2H-tungsten(IV) selenide, Cl–Ta complex (Cl_{Se}–Ta_{W}), 2H polytype, at the measured lattice, charge 0, atom: Se with 2 W at 2.53 Å and 1 Ta at 2.56 Å, 2.6 Å from the defect by HSE06 ΔSCF on r2SCAN geometries (remark: such values missed their lab check, which had only other elements) → Se 3d core-level shift relative to the perfect crystal -0.22 eV
zinc-blende ZnSe [F-43m], In on Zn's site next to a vacancy of Zn, charge -1, atom: Se with 2 Zn at 2.42 Å and 1 In at 2.53 Å, 2.2 Å from the defect by PBEsol ΔSCF on r2SCAN geometries (remark: such values missed their lab check, which had only other elements) → Se 3d core-level shift relative to the perfect crystal -0.54 eV
zinc-blende GaAs [F-43m], Mg on Ga's site next to Se on As's site, charge 0, atom: Se with 3 Ga at 2.52 to 2.53 Å and 1 Mg at 2.59 Å, part of the defect by HSE06 ΔSCF on r2SCAN geometries (remark: such values missed their lab check, which had only other elements; one k-point can split like atoms by about 0.3 eV) → Se 3d core-level binding energy shift relative to substitutional Se on the As site in charge state +1 -0.40 eV
indium monophosphide, C–Se complex (C_{P}–Se_{P}), charge 0, atom: Se with 4 In at 2.71 to 2.80 Å, part of the defect by HSE06 ΔSCF on r2SCAN geometries (remark: such values missed their lab check, which had only other elements; one k-point can split like atoms by about 0.3 eV) → Se 3d core-level binding energy shift relative to substitutional Se on the P site in charge state +1 -0.33 eV
2H-moly disulfide, Se–Se complex (Se_{S}–Se_{S}), 2H polytype, at the measured lattice, charge 0, atom: Se with 3 Mo at 2.51 Å and 6 S at 3.19 Å, part of the defect by r2SCAN ΔSCF (remark: such values missed their lab check, which had only other elements) → Se 3d core-level binding energy shift relative to substitutional Se on the S site in charge state 0 -0.02 eV, initial-state contribution to the Se 3d core-level shift relative to substitutional Se on the S site in charge state 0 -0.03 eV, final-state component of the Se 3d CLS (vs. Se_S with q = 0) 0.01 eV